First-principles data

With DFT (r2SCAN), we obtain for the (101) face of PdS (P4_2/mmc, No. 131) (15.1 Å film) a specific surface energy of 0.74 J/m2.

With DFT (LDA), we obtain for the (110) face of Tl4ZrTe4 (C2/m, No. 12) (4.0 Å film) an E_vac − E_VBM of 4.49 eV.

Calculations on TiTa2NbC4 (P4/mmm, No. 123) with DFT (r2SCAN) yield a mean density of states in a window of roughly ±0.4 eV centred on EF of 0.307 states/eV per atom.

With PET-OMat-S+D3(BJ) (machine-learned potential), we obtain for ordered K2Na0.5Li0.5P (C2/m, No. 12) a compression modulus of 20 GPa.

Calculations on In8Al4P6Sb3As3 (Cm, No. 8) with DFT (r2SCAN) yield a reciprocal of the direction-averaged inverse hole effective mass of 0.154 m₀ and an energy relative to the composition-weighted average of In4Al2P3As3 and In4Al2P3Sb3 in their P3m1 forms of 4.128 meV per atom.

With DFT (r2SCAN), we obtain for CuAg2InP2O8 (C2/m, No. 12) a CBM effective mass of 0.61 m₀.

Calculations on a neutral tin-site vacancy (V_Sn) in WMoSn (I4/mmm, No. 139) (30-atom cell) with DFT-PBEsol yield a mean density of states in a window of roughly ±0.4 eV centred on EF of 0.517 states/eV per atom.

With hybrid DFT (HSE06), we obtain for a (10-10) surface slab of MgCd2S3 (about 10 Å thick ({211} on the underlying cubic axes), with Mn for the outermost Cd) a net magnetization of 0.56 μ_B/atom.